Within RPBE, a single Mo adatom on Mo(110) with Cr in a quarter of its top layer (remark: the same calculation in r2SCAN+rVV10 missed its lab check on metal adatoms; the added element's arrangement is assumed) is found to have an adatom adsorption energy E_ads (gas-phase atom as zero, negative if bound) of -4.926 eV.
Within r2SCAN+rVV10, a single W adatom on W(110) with Ta in a quarter of its top layer (remark: this method missed its lab check on metal adatoms; the added element's arrangement is assumed) is found to have an adatom adsorption energy E_ads (gas-phase atom as zero, negative if bound) of -6.952 eV.